Within r2SCAN-L, Sn5As4P (space group #139) (remark: doubtful) is found to have an average DOS within approximately ±0.2 eV of the Fermi level of 0.418 states/eV per atom.

the Ir2Si (100) surface (space group #62) (13.1 Å thick film) was studied in TM, where its average DOS within approximately ±0.2 eV of the Fermi level equals 0.603 states/eV per atom.

the Pd8AuZn2 (001) surface (space group #12) (17.8 Å thick film) was studied in HSE06, where its average DOS within approximately ±0.2 eV of the Fermi level equals 0.426 states/eV per atom.

Within vdW-DF-cx, the (110) surface of ScNiSn (space group F-43m) (8.6 Å film) is found to have an average DOS within approximately ±0.2 eV of the Fermi level of 0.734 states/eV per atom.

Ru2Co3Al5 (space group #123) was studied in PBEsol, where its average DOS within approximately ±0.2 eV of the Fermi level equals 0.491 states/eV per atom.

A (100)-oriented film of CaPd2Sn (around 8 Å in thickness, indices relative to the ordered structure's axes) was studied in HSE06, where its average DOS within approximately ±0.2 eV of the Fermi level equals 0.439 states/eV per atom.

Within r2SCAN+rVV10, the VNi3 (100) surface (space group #59) (8.1 Å thick film) is found to have an average DOS within approximately ±0.2 eV of the Fermi level of 0.836 states/eV per atom.

Within HSE06, the (11-20) surface of Nb4AuAlC2 (space group P-6m2) (4.7 Å film) is found to have an average DOS within approximately ±0.2 eV of the Fermi level of 0.360 states/eV per atom.